Computed values

1. NiB4N4 (space group #25): r2SCAN density 4.52 g/cm³, energy above competing phases 143 meV/atom, cohesive energy 6.48 eV/atom, states at Fermi level 0.10 per eV per atom
2. FeCoAl3 (space group #160): r2SCAN density 5.17 g/cm³, energy above competing phases 75 meV/atom, cohesive energy 4.32 eV/atom, states at Fermi level 0.26 per eV per atom
3. Cu2RuO5 (space group #2): r2SCAN net moment 0.00 μB per atom
4. ZrC2O5 (space group #2): HSE06+D3 energy of formation -2.03 eV per atom
5. MnSc2HfSe6 (space group #12): r²SCAN+rVV10 volume 23.6 Å³ per atom
6. nickel(III) fluoride (NiF3) (space group #15): r²SCAN+U energy of formation -1.83 eV per atom
7. LiBeTiF7 (space group R3): r2SCAN shear modulus 10 GPa, Young's modulus 25 GPa
8. Mn3Au (space group #194): r2SCAN shear modulus 54 GPa, Young's modulus 137 GPa